ordered In$_{0.125}$Ga$_{0.875}$N (space group Cm) by r2SCAN+rVV10 => theoretical band-gap energy 1.84 eV
Cs$_3$PS$_4$ (space group Pnma) by r²SCAN => theoretical band-gap energy 3.35 eV
sodium tetraiodoaluminate (space group Pnma) by HSE => theoretical band-gap energy 4.49 eV
ZnAl$_2$Te$_2$Se$_2$ (space group C2) by HSE => theoretical band-gap energy 2.34 eV
Zr$_3$NbMoMnGe$_3$ (space group Pmn2$_1$) by r²SCAN => theoretical band-gap energy 0.00 eV
SrBe$_2$N$_2$ (space group I4/mcm) by evGW0 => theoretical band-gap energy 3.74 eV
bismuth(III) arsenate (space group I4$_1$/amd) by HSE => theoretical band-gap energy 4.86 eV
Rb4LiSn2VO7 (space group R3m) by HSE => theoretical band-gap energy 3.14 eV